First-principles data

| Compound | Space group | Case | Functional | Remark | Density of states within about 0.2 eV of the Fermi level [states/eV per atom] |
|---|---|---|---|---|---|
| intermetallic RuCuAl3(110) surface | I4mm | 4.4 Å thick layer | DFT (r2SCAN) | doubtful | 0.460 |
| Nb4B2SnGe | P-6m2 | - | DFT (PBEsol) | - | 0.519 |
| Sc3Ru3Ge2Si | P-62m | - | WC | - | 0.304 |
| intermetallic Ag7Cu2(0001) surface | R-3 | 13.6 Å thick layer | HISS | - | 0.253 |